Simulation summary

underdense amorphous InGaZnO₄ of density 5.24 g/cm³, O atom (bonded to 1 Ga and 3 Zn at 1.79 to 2.09 Å), defect-free, quenched sample 8 by LAK on r2SCAN geometries (remark: such values missed their lab check; a learned potential made the glass) → quadrupole coupling C_Q of ¹⁷O -2.93 MHz